Compound	System	Functional	Remark	IAO partial charge on In in the ground state [e]
atomistic model 2 of the all-amorphous SiO2-on-InGaZnO4 stack	In atom (bonded to 5 O at 2.09 to 2.36 Å and 1 H at 2.12 Å; bonded to the added H; 0.4 Å into the amorphous InGaZnO4 from the interface) at an O vacancy with added H (charge +1; 1.0 Å into the amorphous InGaZnO4 from the interface) in a stack	HSE06	one small model of the interface; includes a wider rearrangement of the stack	1.19